Within scalar-relativistic r²SCAN, an isolated system of one neutral titanium atom and one neutral indium atom (lowest electronic state found, the interaction energy over the bare nuclei's repulsion) (remark: not checked against measurements; r2SCAN's free Ti atom has a configuration that isn't the lowest in CCSD(T)) is found to have a screening function (1.6 Å apart) of 0.00143, a screening function (1.8 Å apart) of 0.000694, a screening function (2 Å apart) of 0.000235, a screening function (2.2 Å apart) of -2.89e-05 and a screening function (2.4 Å apart) of -0.000169.
an isolated system of one neutral selenium atom and one neutral palladium atom (lowest electronic state found, the interaction energy over the bare nuclei's repulsion) was studied in scalar-relativistic r²SCAN (remark: not checked against measurements; the basis may hold a barely bound electron too tightly), where its screening function (0.35 Å apart) equals 0.0999.
an isolated system of two neutral silicon atoms (lowest electronic state found, the interaction energy over the bare nuclei's repulsion) was studied in scalar-relativistic r²SCAN (remark: not checked against measurements), where its screening function (0.9 Å apart) equals 0.0242, its screening function (1 Å apart) equals 0.0181, its screening function (1.1 Å apart) equals 0.0135, its screening function (1.2 Å apart) equals 0.00985, its screening function (1.3 Å apart) equals 0.00684 and its screening function (1.4 Å apart) equals 0.00437.
Within scalar-relativistic r²SCAN, an isolated pair of neutral S and Cl atoms (lowest electronic state found, the interaction energy over the bare nuclei's repulsion) (remark: not checked against measurements) is found to have a screening function (1 Å apart) of 0.0191, a screening function (1.1 Å apart) of 0.0128, a screening function (1.2 Å apart) of 0.00819, a screening function (1.3 Å apart) of 0.00488, a screening function (1.4 Å apart) of 0.00257 and a screening function (1.5 Å apart) of 0.000976.
an isolated system of one neutral manganese atom and one neutral zirconium atom (lowest electronic state found, the interaction energy over the bare nuclei's repulsion) was studied in scalar-relativistic r²SCAN (remark: not checked against measurements; r2SCAN's free Zr atom has a configuration that isn't the lowest in CCSD(T)), where its screening function (1.5 Å apart) equals 0.000359, its screening function (1.6 Å apart) equals 0.000111, its screening function (1.8 Å apart) equals -0.000140 and its screening function (2 Å apart) equals -0.000229.
Within scalar-relativistic r²SCAN, an isolated system of one neutral tellurium atom and one neutral gold atom (lowest electronic state found, the interaction energy over the bare nuclei's repulsion) (remark: not checked against measurements) is found to have a screening function (0.9 Å apart) of 0.00814, a screening function (1 Å apart) of 0.00574, a screening function (1.1 Å apart) of 0.00403, a screening function (1.2 Å apart) of 0.00282, a screening function (1.3 Å apart) of 0.00195 and a screening function (1.4 Å apart) of 0.00133.
Within scalar-relativistic r²SCAN, an isolated system of one neutral germanium atom and one neutral iodine atom (lowest electronic state found, the interaction energy over the bare nuclei's repulsion) (remark: not checked against measurements) is found to have a screening function (0.3 Å apart) of 0.124, a screening function (0.35 Å apart) of 0.0978, a screening function (0.4 Å apart) of 0.0787, a screening function (0.45 Å apart) of 0.0623, a screening function (0.5 Å apart) of 0.0499 and a screening function (0.6 Å apart) of 0.0336.
Within scalar-relativistic r²SCAN, an isolated system of one neutral rubidium atom and one neutral iridium atom (lowest electronic state found, the interaction energy over the bare nuclei's repulsion) (remark: not checked against measurements; lacks spin-orbit coupling, which matters here) is found to have a screening function (1.8 Å apart) of 0.000167, a screening function (2 Å apart) of 3.44e-05, a screening function (2.2 Å apart) of -4.6e-05 and a screening function (2.4 Å apart) of -9.13e-05.
Within scalar-relativistic r²SCAN, an isolated system of one neutral chromium atom and one neutral zirconium atom (lowest electronic state found, the interaction energy over the bare nuclei's repulsion) (remark: not checked against measurements; r2SCAN's free Zr atom has a configuration that isn't the lowest in CCSD(T)) is found to have a screening function (1.5 Å apart) of 0.000546, a screening function (1.6 Å apart) of 0.000216, a screening function (1.8 Å apart) of -6.74e-05 and a screening function (2 Å apart) of -0.000156.
Within scalar-relativistic r²SCAN, an isolated system of one neutral neon atom and one neutral manganese atom (lowest electronic state found, the interaction energy over the bare nuclei's repulsion) (remark: not checked against measurements) is found to have a screening function (0.4 Å apart) of 0.114, a screening function (0.45 Å apart) of 0.0895, a screening function (0.5 Å apart) of 0.0710, a screening function (0.6 Å apart) of 0.0466, a screening function (0.7 Å apart) of 0.0325 and a screening function (0.8 Å apart) of 0.0240.
an isolated pair of neutral Tc and Te atoms (lowest electronic state found, the interaction energy over the bare nuclei's repulsion) was studied in scalar-relativistic r²SCAN (remark: not checked against measurements), where its screening function (0.35 Å apart) equals 0.0937, its screening function (0.4 Å apart) equals 0.0737, its screening function (0.45 Å apart) equals 0.0597, its screening function (0.5 Å apart) equals 0.0494, its screening function (0.6 Å apart) equals 0.0340 and its screening function (0.7 Å apart) equals 0.0228.
an isolated pair of neutral Ga and Rh atoms (lowest electronic state found, the interaction energy over the bare nuclei's repulsion) was studied in scalar-relativistic r²SCAN (remark: not checked against measurements), where its screening function (1.3 Å apart) equals 0.00225, its screening function (1.4 Å apart) equals 0.00142, its screening function (1.5 Å apart) equals 0.000834, its screening function (1.6 Å apart) equals 0.000432, its screening function (1.8 Å apart) equals -3e-05 and its screening function (2 Å apart) equals -0.000227.